First-principles data

Calculations on orthorhombic Ga3InPSb3 [Amm2, orthorhombic] with TASK yield an orientationally averaged effective hole mass (harmonic average) of 0.107 m_e.
Calculations on tetragonal Cl5STl2V [I4mm, tetragonal] (on the lattice of Tl2TaSCl5) with DD-RSH-CAM yield a computed minimum direct energy gap of 3.283 eV.
With OFR2, we obtain for tetragonal Ca2CrO4 [I4/mmm, tetragonal] a mean density of states in a window of roughly ±0.2 eV centred on EF of 0.360 states/eV per atom, a spin polarization near EF of 99.45 % and a highest spin moment of any atom of 1.833 μB.
With DFT (PBEsol), we obtain for tetragonal Nb2PtV [P42/mmc, tetragonal] (spins alternating (110) planes) (remark: doubtful) a total magnetic moment per atom of 0.09 Bohr magnetons per atom.
Calculations on hexagonal manganese diboride [P6/mmm, hexagonal] (on the lattice of NbB2) with PBEsol+DMFT yield a maximum long-time d-shell magnetic moment in the paramagnetic phase of 2.880 μB and a largest equal-time local magnetic moment of any d shell of 3.242 μB.
With DFT (r2SCAN), we obtain for orthorhombic CdO8SnZn5 [Immm, orthorhombic] a cell volume per atom of 11.3 A^3/atom.
In experiments on La2O3 (C-form, Ia-3), the optical gap is 5.6 eV (film, onset of strong absorption, UV absorption edge). With DFT-LDA, we obtain for hexagonal lanthanum oxide (+3.6% shear strain between [0001] and [1-100]) a computed minimum direct energy gap of 3.814 eV.
Calculations on rhombohedral As2AuK5 [R-3m, rhombohedral] with rev-vdW-DF2 (remark: doubtful: it includes the strain energy of another functional's geometry) yield an enthalpy of formation of -0.48 eV per atom.